{"compound": "NaTlHg2Sb2", "space_group": "P-3m1", "method": "MACE-MPA-0+D3(BJ) (machine-learned potential)", "remark": "without LO-TO splitting", "highest zone-center phonon frequency [cm-1]": 159}
{"compound": "Pb3SSe2", "space_group": "P-3m1", "system": "+1.5% biaxial strain in the (0001) plane", "method": "PET-MAD-S 1.6 (machine-learned potential)", "remark": "without LO-TO splitting", "highest zone-center phonon frequency [cm-1]": 190}
{"compound": "ordered Rb0.5K2Li0.5As", "space_group": "R-3m", "method": "optB86b-vdW", "calculated band gap [eV]": 0.47}
{"compound": "cubic BaTiO3", "space_group": "Pm-3m", "system": "at 16 GPa", "expt.": "BaTiO3 (P4mm) at ambient pressure: electron mass 6.5 m_e", "method": "PBEsol", "mean electron effective mass [m_e]": 0.52}
{"compound": "TaS2", "space_group": "Pa-3", "method": "HSE06+D3(BJ)", "density of states within about 0.4 eV of the Fermi level [states/eV per atom]": 0.583, "energy relative to the P42/mnm structure [meV/atom]": 265.5}
{"compound": "YScN2", "space_group": "C2", "method": "vdW-DF-cx", "remark": "doubtful: the gap is so narrow that the bands may be crossed or inverted", "calculated smallest direct gap [eV]": 0.557}
{"compound": "hcp Al", "space_group": "P63/mmc", "expt.": "Al (Fm-3m): bulk modulus 72.2 GPa (300 K)", "method": "PBEsol", "bulk modulus [GPa]": 79}
{"compound": "Pd3Sb2Sn3", "space_group": "R-3m", "method": "rev-vdW-DF2", "density of states within about 0.2 eV of the Fermi level [states/eV per atom]": 0.492}
{"compound": "Mn6CN2", "space_group": "P-31m", "system": "under 5 GPa", "method": "PBEsol", "volume [Å³/atom]": 9.2}
{"compound": "In6S2Te7", "space_group": "C2/m", "method": "LDA", "remark": "doubtful: it relaxed to a cell whose proportions differ from the given one's by over 8%", "volume [Å³/atom]": 27.6}
{"compound": "Cs2AgCl", "space_group": "Cmcm", "method": "GAM", "volume [Å³/atom]": 48.6}
{"compound": "KLiPb2S3", "space_group": "Cm", "method": "PET-MAD-S 1.6 (machine-learned potential)", "lowest optical phonon at the zone centre (negative if imaginary) [cm⁻¹]": 39.04}
{"compound": "ordered Hf1.5Ti0.5BiAs", "space_group": "P-6m2", "method": "vdW-DF3-opt1", "remark": "doubtful: it includes the strain energy of another functional's geometry", "energy relative to the P3m1 order [meV/atom]": 1.802}
{"compound": "ordered Cd0.4Hg0.6S0.6Se0.4", "space_group": "R-3m", "method": "MACE-MPA-0 (machine-learned potential)", "lowest optical phonon at the zone centre (negative if imaginary) [cm⁻¹]": -95.71}
{"compound": "ordered Cu2CdSi0.5Ge0.5S4", "space_group": "Amm2", "method": "SevenNet-l3i5 (machine-learned potential)", "volume [Å³/atom]": 19.9}
{"compound": "Co8NiAg", "space_group": "P3m1", "system": "+3% biaxial strain in the (11-20) plane, other dimensions held", "method": "r2SCAN", "density of states within about 0.2 eV of the Fermi level [states/eV per atom]": 0.620, "spin polarisation near the Fermi level [%]": -58.32, "largest spin moment on one atom [μB]": 1.887}